compound & symmetry & case & method & remark & electron affinity [eV] \\
\hline
BaCaC₂O₆(0 1 0) slab & P2₁/m, #11 & film thickness 7.8 Å & DFT-PBEsol & - & 1.6 \\
ZrS2 & - & (001) film, about 13 Å thick, with Te for the outermost S & HISS+SOC & doubtful: the k-points may have missed a band edge, or a crossing of bands & 5.0 \\